DFT results

GGA-PBE predicts that an A7 Sb(11-20) slab (d_slab = 6.6 Å) has a mean nearest-neighbor separation of 2.806 Å, a slab thickness between the outermost nuclei of 4.105 Å and a minimum interatomic distance of 2.700 Å. GGA-PBEsol gives a Ga₂AlBi₃(100) slab (space group I-4m2) (d_slab = 6.7 Å) a mean nearest-neighbor separation of 2.739 Å, a slab thickness between the outermost nuclei of 5.055 Å and a minimum interatomic distance of 2.729 Å. GGA-PBEsol gives a ZrMoN₂(11-20) slab (space group P-6m2) (d_slab = 7.3 Å) a mean nearest-neighbor separation of 2.101 Å, a slab thickness between the outermost nuclei of 6.095 Å and a minimum interatomic distance of 1.985 Å. GGA-PBE gives a hexagonal close-packed Pt(11-20) slab (d_slab = 6.9 Å) a mean nearest-neighbor separation of 2.608 Å, a slab thickness between the outermost nuclei of 5.195 Å and a minimum interatomic distance of 2.598 Å. r²SCAN gives an Ag₂InGaSe₄(100) slab (space group I-4) (d_slab = 6.0 Å) a mean nearest-neighbor separation of 2.431 Å, a slab thickness between the outermost nuclei of 6.149 Å and a minimum interatomic distance of 2.277 Å. GGA-PBE predicts that a HfMoSi(001) slab (space group Pnma) (d_slab = 12.3 Å) has a mean nearest-neighbor separation of 2.583 Å, a slab thickness between the outermost nuclei of 10.64 Å and a minimum interatomic distance of 2.489 Å. GGA-PBEsol predicts that a wurtzite BeO(10-10) slab (d_slab = 9.3 Å) has a mean nearest-neighbor separation of 1.586 Å, a slab thickness between the outermost nuclei of 7.711 Å and a minimum interatomic distance of 1.503 Å. GGA-PBEsol predicts that the (100) surface of BaSrTiHfO6 (space group I-4) (11.4 Å film) has a mean nearest-neighbor separation of 2.056 Å, a slab thickness between the outermost nuclei of 10.59 Å and a minimum interatomic distance of 1.759 Å.